Computed values

At the GGA-PBEsol level, Sr2Au4ZnAgAl4 [C2/m, monoclinic] shows a longitudinal acoustic velocity (polycrystalline average) of 3.819 km/s, a transverse elastic wave velocity in the polycrystal of 2.058 km/s and a Debye temperature (elastic) of 249.9 K. According to GGA-PBEsol, KNaZn2Sb2 [P-3m1, trigonal] has a Debye temperature (elastic) of 236.7 K. At the r²SCAN+SOC level, Ag6Si [C2/m, monoclinic] shows an electronic DOS in a window of about ±0.2 eV centered on the Fermi energy of 0.242 states/eV per atom. According to optPBE-vdW, MgScCuZn [F-43m, cubic] has a Debye temperature (elastic) of 368.6 K.